DFT results

HSE06 run on MoW2FeS4 in P-1 (remark: doubtful: it includes the strain energy of another functional's geometry) finished: formation energy = -0.60 eV per atom
r2SCAN+D3(BJ) run on monoclinic ordered Sn0.5Ge0.5Se2 in No. 15, ultrathin sheet, 1 layer thick finished: formation energy = -0.21 eV per atom
HSE06 run on SrAg2Zn2 in P4/nmm (remark: doubtful: it includes the strain energy of another functional's geometry) finished: formation energy = -0.17 eV per atom
PET-OMat-S (machine-learned potential) run on ReWS4, ultrathin sheet finished: formation energy = -0.61 eV per atom
rev-vdW-DF2 run on hexagonal SnGa2Au2 in No. 194 (remark: doubtful: it includes the strain energy of another functional's geometry) finished: formation energy = -0.21 eV per atom
r2SCAN+D3(BJ) run on tetragonal Sc4CS3 in No. 139 (remark: doubtful: it includes the strain energy of another functional's geometry) finished: formation energy = -1.92 eV per atom
SCAN run on MgTl2Cl4 in C2/m (remark: doubtful: it includes the strain energy of another functional's geometry) finished: formation energy = -1.57 eV per atom
WC run on rhombohedral V2SrBa2O8 in No. 166 (remark: doubtful: it includes the strain energy of another functional's geometry) finished: formation energy = -3.13 eV per atom
PBEsol run on Sc3Ga in P63/mmc finished: formation energy = -0.36 eV per atom
r2SCAN+D3(BJ) run on monoclinic TiSe2S in No. 11 finished: formation energy = -1.05 eV per atom
MACE-MPA-0 (machine-learned potential) run on tetragonal Ag3Mg4 in No. 139 finished: formation energy = -0.21 eV per atom
rVV10 run on monoclinic Hf5S5Se3Te2 in No. 8 finished: formation energy = -1.37 eV per atom
PBEsol run on tetragonal In5Ag in No. 123 finished: formation energy = 0.00 eV per atom
PBEsol run on orthorhombic Cu3Sr2S3O2 in No. 44 finished: formation energy = -1.04 eV per atom
r²SCAN run on GdInO3 in P63cm finished: formation energy = -2.79 eV per atom
PET-OMAD-S (machine-learned potential) run on tetragonal YMg5Ca2 in No. 139 finished: formation energy = -0.07 eV per atom
MACE-MPA-0 (machine-learned potential) run on monoclinic CoS2Cl2 in No. 12 finished: formation energy = -0.45 eV per atom
PET-OMat-S (machine-learned potential) run on rhombohedral ordered Ta0.875Nb0.125C in No. 166 finished: formation energy = -0.63 eV per atom
r²SCAN run on orthorhombic Cd2Zn2Fr4Sb3As in No. 44 finished: formation energy = -0.44 eV per atom
HSE06 run on monoclinic Sn6Au3NiPd2 in No. 12 (remark: doubtful: it includes the strain energy of another functional's geometry) finished: formation energy = -0.34 eV per atom
LDA run on monoclinic Sr4Al2Ge2BiAs in No. 6 (remark: doubtful: it includes the strain energy of another functional's geometry) finished: formation energy = -0.57 eV per atom
optPBE-vdW run on monoclinic Cu2USr2S5 in No. 12 (remark: doubtful: it includes the strain energy of another functional's geometry) finished: formation energy = -1.54 eV per atom
PET-OMAD-S (machine-learned potential) run on tetragonal Al3CuPd4 in No. 123 finished: formation energy = -0.75 eV per atom
PET-OMAD-S (machine-learned potential) run on rhombohedral GaIn2AgSc4 in No. 166 finished: formation energy = -0.47 eV per atom